DFT results

Calculations on a W atom (bonded to 2 O and 2 Cl) of gaseous dichlorodioxotungsten (WO2Cl2) (isolated-molecule calculation) with r2SCAN+rVV10 yield a bond length d(W-O) of 1.70 Å and a bond length d(W-Cl) of 2.24 Å. Calculations on a W atom (bonded to O and 4 Cl) of gaseous tetrachlorooxotungsten (WOCl4) (isolated-molecule calculation) with r2SCAN+rVV10 yield a bond length d(W-O) of 1.67 Å and a bond length d(W-Cl) of 2.29 Å.